Simulation summary

According to detailed balance with unit sticking on optB88-vdW//rev-vdW-DF2, NiCp(NO) adsorbed on Ni/Si-terminated NiSi(111) (remark: the same calculation in rev-vdW-DF2 missed its lab check on binding energies) has a log10 of the desorption rate constant in s⁻¹ (200 °C) of -12.4, a log10 of the desorption rate constant in s⁻¹ (300 °C) of -7.2 and a log10 of the desorption rate constant in s⁻¹ (400 °C) of -3.6.